Computed values

C17H14ClN3O4S [P-1, #2] was studied in r²SCAN+rVV10, where its nearest neighbours (H–N) equals 1.02 Å, its nearest neighbours (C–H) equals 1.08 Å, its nearest neighbours (C–O) equals 1.22 Å, its nearest neighbours (O–N) equals 1.23 Å, its nearest neighbours (C–N) equals 1.31 Å and its nearest neighbours (C–C) equals 1.38 Å.

TlBa2LaF8 [I-4m2, #119] was studied in DFT-r2SCAN, where its electron mass (in the ab plane) equals 1.2 m_e and its electron mass (along c) equals 41 m_e.

Within r²SCAN+rVV10, C4H7ON [P-1] is found to have a mean electron effective mass of 5.00 electron masses.

CrTi3Sb2(PO4)6 [P1, #1] was studied in r²SCAN+U, where its electron mass (at 16° from the normal to the ac plane) equals 11 m_e and its electron mass (at 9° from a) equals 27 m_e.

Within DFT-r2SCAN, CoIrAl2 [P4/mmm, #123] is found to have a colour CIELAB (L*) of 72, a colour CIELAB (a*) of 3, a colour CIELAB (b*) of 5 and a colour CIELAB (C*) of 5.

Sc6AsN2S3 [C2/m, #12] was studied in DFT-r2SCAN, where its interband ε2 (0.5 eV) equals 29, its interband ε2 (0.75 eV) equals 36, its interband ε2 (1 eV) equals 13, its interband ε2 (1.25 eV) equals 8.2, its interband ε2 (1.5 eV) equals 6.9 and its interband ε2 (2 eV) equals 5.4.

Within r²SCAN shifted to the HSE06 gap, Rb3Au2I [I4/mmm, #139] is found to have a refractive index at 589 nm (across c) of 2.08 and a refractive index at 589 nm (along c) of 2.06.

Ba2Zn2ClF7 [P21/m] was studied in DFT-r2SCAN, where its hole mass (along c) equals 1.0 m_e and its hole mass (along b) equals 8.0 m_e.

CaZn2In [Fm-3m] was studied in DFT-r2SCAN, where its wavelength (dip in reflectance) equals 440 nm and its reflectance (dip in reflectance) equals 58 %.

Na10O3Br4 [I4/mmm, #139] was studied in DFT-r2SCAN, where its calculated band gap equals 2.62 eV.

Within DFT-r2SCAN, KIrPtGe2 [I-4m2, #119] is found to have a quadrupole coupling size (Ge) of 25.1 MHz and a highest NQR line (Ge) of 4.06 MHz.

Within r²SCAN+rVV10, Ca3AlAs3 [Cmce, #64] is found to have an electron mass (along b) of 0.49 m_e, an electron mass (along c) of 0.52 m_e and an electron mass (along a) of 0.77 m_e.

Within DFT-r2SCAN, NaCeAu2P2 [P-3m1, #164] is found to have a net magnetic moment of 0.17 μB per atom.

YMg6Ag2 [P4/mmm, #123] was studied in DFT-r2SCAN, where its unscreened plasma energy of free electrons equals 6.25 eV, its least unscreened plasma energy over polarisations equals 5.47 eV, its lowest plasmon equals 10.60 eV, its plasmonic quality −ε1/ε2 at 633 nm equals 1.0, its sunlight absorbed by an opaque piece equals 20 % and its daylight through a 10 nm film equals 21 %.

CdMo6Se8 [R-3] was studied in DFT-r2SCAN, where its mean Bader charge (Cd) equals 0.91 e, its mean Bader charge (Mo) equals 0.85 e and its mean Bader charge (Se) equals -0.75 e.

Within DFT-HSE06, Ca2ZnP2 [P63/mmc] is found to have a calculated least direct gap of 1.27 eV and a calculated band gap with spin-orbit coupling of 1.17 eV.

Within DFT-r2SCAN, NaLi2RuH5 [Immm, #71] is found to have a mean electron effective mass of 0.54 electron masses.

Sc5Sb2Te2 [Cmce, #64] was studied in DFT-r2SCAN, where its net spin moment (with spin-orbit coupling) equals 0.54 μB per formula unit.

Within DFT-r2SCAN, Ba2TaO3N [Cmcm] is found to have a shear modulus of 59.4 GPa, a Young's modulus of 153 GPa, a Poisson ratio of 0.28, a density of 7.54 g/cm³, a hydrostatic bulk modulus of 117 GPa and a universal anisotropy index of 0.59.

YSbO2S [P2_1/m, #11] was studied in DFT-r2SCAN, where its calculated band gap equals 2.29 eV.

BaMgF6 [C2/m] was studied in r²SCAN shifted to the HSE06 gap, where its refractive index at 589 nm (at 41° from a) equals 1.43, its refractive index at 589 nm (along b) equals 1.53 and its refractive index at 589 nm (at 34° from c) equals 2.32.

Within DFT-r2SCAN, Ti3V [Fm-3m, #225] is found to have an absorption of a small sphere in water (400 to 700 nm) of 13 μm²/μm³ and an absorption of a small sphere in water (700 to 1350 nm) of 6.0 μm²/μm³.

NiGa(BO3)2 [P-1, #2] was studied in r²SCAN+U, where its quadrupole coupling size (Ga) equals 26.2 MHz, its highest NQR line (Ga) equals 13.2 MHz, its field gradient Vzz (B) equals 2.80 ×10²¹ V/m², its field gradient's asymmetry (B) equals 0.13, its quadrupole coupling size (B) equals 2.74 MHz and its highest NQR line (B) equals 1.38 MHz.

Within DFT-r2SCAN, Ga23O27N5 [P1, #1] is found to have a nearest neighbours (Ga–O) of 1.81 Å and a nearest neighbours (Ga–N) of 1.86 Å.